First-principles data

Crystal & Space group & Case & Functional & Result \\
\hline
Zr2Be2Zn & Cmmm & (010) surface & BEEF-vdW, on RPBE's structures & adsorption energy ΔE_H calculated with the BEEF-vdW functional -0.65 eV \\
NdMgNi$_4$H$_4$ & Pmn2$_1$ & (011)-oriented surface & r2SCAN & surface energy σ 1.16 J/m² \\
Mg2V3O9 & Cc & - & r²SCAN+U & bulk elastic modulus 71 GPa \\
Li$_4$Ge$_5$O$_{12}$ & P-1 & - & r²SCAN+rVV10 & bulk elastic modulus 93 GPa \\
HfSb & P2$_1$3 & - & r²SCAN+rVV10 & formation enthalpy -0.65 eV atom⁻¹ \\
Zr$_3$N$_2$ & R-3c & (11-26)-oriented surface & r²SCAN+rVV10 & work function 3.04 eV \\
Mg$_4$TiN$_4$ & P-1 & - & derived from HSE06, and from the study of doping limits (r²SCAN, against HSE06's band edges) & width of the Fermi-level window between the doping limits 2.12 eV \\
BaMg$_2$O$_3$ & Immm & - & r²SCAN, without spin-orbit coupling, over all directions & electron effective mass 0.57 m0 \\
TaMoN & P4/nmm & - & r²SCAN+rVV10, from the elastic constants & compressional wave speed in the polycrystal 6.63 km/s; S-wave velocity V$_S$ of the polycrystalline aggregate 3.77 km/s; elastic Debye temperature 538 K \\
LiPdCu & P4mm & (103) surface & r2SCAN & surface energy σ 1.22 J/m² \\
silicon disulfide & P2$_1$/c & - & DD-r²SCANH & calculated E$_g$ 4.87 eV \\
HgBeTe2 & I-42d & start: r²SCAN & GW (G0W0@r²SCAN) & calculated E$_g$ 2.08 eV \\